DFT-r2SCAN gives LaSiO (space group Cmcm) a theoretical density of 4.96 g cm⁻³, an energy relative to competing phases of 109 meV/atom, an E_coh of 6.02 eV/atom and an electronic DOS g(E_F) of 0.28 per eV per atom. r2SCAN+rVV10 gives monoclinic Mo3Sb2Te3(40-1) surface (space group C2/m, No. 12) an E_surf of 0.27 J/m^2.